Simulation summary

crystal, symmetry, case, method, remark, ⁹¹Zr isotropic hyperfine coupling constant [MHz]
monoclinic ZrO2, -, "Ti(Zr)-C(O) complex, charge +1, spin 1/2, on the O site with 3 Zr at a mean 2.09 Å, about C1 symmetry, nucleus: Zr with 6 O at 2.04 to 2.28 Å and 1 C at 2.69 Å, 2.69 Å from the atom with the most spin", r²SCAN on HSE06 geometries, hardly checked against measurements for such a metal; this charge is never the stable one; the isotropic part is numerically unsure by about 3 MHz; the isotropic part lacks core polarization; in a test radical the isotropic part was over 25% off the all-electron value, -5.21
HfZrO4, Pc, "W(Hf)-Si(Hf) complex, polar orthorhombic phase, Hf and Zr in alternate (001) planes, charge -1, spin 3/2, about C1 symmetry, nucleus: Zr with 7 O at 2.05 to 2.28 Å, 3.42 Å from the atom with the most spin", HSE06 hybrid DFT, hardly checked against measurements for such a metal; the isotropic part is numerically unsure by about 3 MHz; the isotropic part lacks core polarization, -4.38